First-principles data

Compound & Symmetry & Functional & Remark & Energy relative to the Cm order with 57% unlike pairs [meV/atom] \\
\hline
monoclinic AlGaYN$_{3}$ & P2$_{1}$ & PW91 & doubtful: it includes the strain energy of another functional's geometry & -2.906 \\